formula	space group	system	theory	remark	Fermi contact term for ⁶⁹Ga [MHz]	axial hyperfine coupling constant b of ⁶⁹Ga (with A∥ = a + 2b) [MHz]
β-gallium oxide	-	Ge_{Ga}–Zn_{Ga} center, charge +1, spin 1/2, on the Ga site with 4 O at a mean 1.84 Å and the Ga site with 4 O at a mean 1.84 Å, about C1 symmetry, nucleus: Ga with 4 O at 1.82 to 1.87 Å, 3.23 Å from the atom with the most spin	DD-PBE0 on HSE06 geometries	the isotropic part lacks core polarization	-25.1	0.55
gallium arsenide	-	Si_{As}–V_{As} center, charge -1, spin 1/2, about C1 symmetry, nucleus: Ga with 4 As at 2.44 to 2.46 Å, 4.12 Å from the atom with the most spin	HSE06	this charge is never the stable one; the isotropic part lacks core polarization	145	6.03
wurtzite GaN	P63mc	Li on Ga's site next to interstitial H, charge 0, spin 1/2, about Cs symmetry, nucleus: Ga with 4 N at 1.94 to 1.95 Å, 4.76 Å from the atom with the most spin, mean of 2 alike	HSE06	the isotropic part lacks core polarization	-5.00	2.17